Computed values

LaCu2BiO2Te2 in Cmm2, P4mm order | GGA-PBEsol (remark: doubtful: it relaxed to a cell whose proportions differ from the given one's by over 8%) | volume 19 Å³/atom
WReS2Te2 in Cm | HSE06+D3(BJ) | volume 20 Å³/atom